According to hybrid DFT (HSE06), a (1 0 0)-oriented surface of AuAg$_2$ (Immm, no. 71) (5.7 Å film) (remark: doubtful) has a D(E) averaged from about 0.2 eV below to about 0.2 eV above E$_F$ of 0.307 states/eV per atom.

According to PET-OMat-S (machine-learned potential), Ba$_4$Sr$_3$CaBi$_4$ (I-42m, no. 121) has a V/N of 42.8 Å3/atom.

According to r2SCAN+rVV10, Co substituting for Zn in chalcopyrite ZnGeP2 (I-42d) (1 in 8) has a substitution energy E$_{sub}$ of 0.74 eV.

At the DFT (r2SCAN) level, a (1 0 0)-oriented surface of Mg$_2$CdS$_2$Se (Cmc2$_1$, no. 36) (18.5 Å film) shows an electron affinity (EA) of 3.35 eV.

According to DFT (r2SCAN), an Au-for-Pt substitution (AuPt) (site 4 of 4) in Pt$_9$CuSn$_2$ (P4/mmm, no. 123) (1 in 18) has a cell length a of 3.984 Å, a lattice constant c of 11.93 Å, a mean distance between the dopant and its 12 nearest neighbours of 2.819 Å and a change in cell volume per atom of 0.660 %.

At the MACE-MPA-0 (machine-learned potential) level, Fe$_6$Co (I4/mmm, no. 139) shows a V/N of 11.8 Å3/atom.

According to r2SCAN+SOC, a neutral Nb monovacancy (VNb) in NbSiSe (P4/nmm, no. 129) (48-atom cell, from the pure elements) (remark: doubtful: it includes the strain energy of another functional's geometry) has a formation energy E$_f$ of 2.49 eV.

According to DFT (r2SCAN), a neutral Ag monovacancy (VAg) in CaYAgAl (F-43m, no. 216) (32-atom cell, from the pure elements) has a formation energy E$_f$ of 1.15 eV.

At the SevenNet-0 (machine-learned potential) level, Ta2W4CN5 (P3m1) shows an E$_f$ of -0.38 eV atom⁻¹.

According to WC, a (0 0 1)-oriented surface of CsHg$_2$InSe$_4$ (I222, no. 23) (13.8 Å film) has a computed energy gap of 1.76 eV.

At the DFT (r2SCAN) level, the neutral B interstitial (B$_\text{i}$) in Ca$_3$Mg$_2$Ag (C2/m, no. 12) (36-atom cell) shows a D(E) averaged from about 0.4 eV below to about 0.4 eV above E$_F$ of 0.683 states/eV per atom.

According to rev-vdW-DF2, a (1 0 0)-oriented surface of RuGeSi (P4/nmm, no. 129) (10.2 Å film) has a work function Φ of 4.97 eV.

At the optB86b-vdW level, a (1 0 0)-oriented surface of D022 WNi$_3$ (5.3 Å film) shows a work function Φ of 4.99 eV.

According to hybrid DFT (HSE06), the (10-10) surface of NiAuIn2 (P-3m1) (10.8 Å film) has a work function Φ of 3.90 eV.

According to mBJ, Ba2GeAs2 (P21/c) has a 50th-percentile optical transition energy of 3.407 eV.

According to DFT (r2SCAN), a sheet of HfSn2S2Se4 (C2/m) (2 layers) has a computed energy gap of 0.65 eV.

According to DFT (PBEsol), a (1 0 1)-oriented surface of Nb$_3$Pd$_2$ (I4/mmm, no. 139) (8.3 Å film) has a D(E) averaged from about 0.2 eV below to about 0.2 eV above E$_F$ of 1.029 states/eV per atom.

According to hybrid DFT (HSE06), AgBC$_4$N$_4$ (P-43m, no. 215) has a computed energy gap of 6.07 eV.

According to DFT (PBEsol), a (1 1 0)-oriented surface of CaMgAgGa (F-43m, no. 216) (9.8 Å film) has a surface energy of 0.75 J/m2.

According to r2SCAN+rVV10, Zr$_2$NiGeSi (C2/m, no. 12) has a computed energy gap of 0.00 eV.

According to DFT (r2SCAN), a neutral Ga-on-In antisite defect (GaIn) in In$_3$Ga$_3$WO$_{12}$ (R3, no. 146) (38-atom cell, from the pure elements) has a formation energy E$_f$ of -0.14 eV.

At the hybrid DFT (HSE06) level, a 2D sheet of CaPb$_2$O$_2$Cl$_2$ shows an IP of 6.83 eV.

At the AM05 level, a Ta-for-Hf substitution (TaHf) in CaHfIr (P4/nmm, no. 129) (1 in 8) (remark: doubtful: it includes the strain energy of another functional's geometry) shows a substitution energy E$_{sub}$ of 0.66 eV.

According to DFT (PBEsol), a neutral Sb monovacancy (VSb) (site 1 of 7) in InAl$_6$Sb$_7$ (R3m, no. 160) (42-atom cell) has a computed energy of the lowest unoccupied state relative to the highest occupied state of 0.000 eV.